Simulation summary

With r2SCAN+rVV10, we obtain for a 5-layer stack of WS2 in AbA BcB CaC BcB CaC stacking (sites lettered from the bottom, anions in capitals) (remark: not checked against measurements) an average electrostatic potential at the atoms of layer 2 relative to those of layer 1 (layers numbered from the bottom) of -46.5 mV, an upward e⁻ transfer (layer 1 → layer 2) of 1.64 ×10¹² cm⁻², an average electrostatic potential at the atoms of layer 3 relative to those of layer 2 (layers numbered from the bottom) of -54.3 mV, an upward e⁻ transfer (layer 2 → layer 3) of 1.71 ×10¹² cm⁻², an average electrostatic potential at the atoms of layer 4 relative to those of layer 3 (layers numbered from the bottom) of 54.0 mV and an upward e⁻ transfer (layer 3 → layer 4) of -1.73 ×10¹² cm⁻².
Calculations on a 5-layer stack of MoS2 in AbA BcB CaC BcB CbC stacking (sites lettered from the bottom, anions in capitals) with HSE06 on r2SCAN+rVV10 geometries (remark: not checked against measurements) yield an average electrostatic potential at the atoms of layer 2 relative to those of layer 1 (layers numbered from the bottom) of -43.4 mV, an average electrostatic potential at the atoms of layer 3 relative to those of layer 2 (layers numbered from the bottom) of -50.6 mV, an average electrostatic potential at the atoms of layer 4 relative to those of layer 3 (layers numbered from the bottom) of 49.6 mV and an average electrostatic potential at the atoms of layer 5 relative to those of layer 4 (layers numbered from the bottom) of -6.7 mV.
With optB86b-vdW, we obtain for a 5-layer stack of WSe2 in AbA CaC AbA BcB CbC stacking (sites lettered from the bottom, anions in capitals) (remark: not checked against measurements) an average electrostatic potential at the atoms of layer 2 relative to those of layer 1 (layers numbered from the bottom) of 57.2 mV, an average electrostatic potential at the atoms of layer 3 relative to those of layer 2 (layers numbered from the bottom) of -49.4 mV, an average electrostatic potential at the atoms of layer 4 relative to those of layer 3 (layers numbered from the bottom) of -50.1 mV and an average electrostatic potential at the atoms of layer 5 relative to those of layer 4 (layers numbered from the bottom) of -9.8 mV.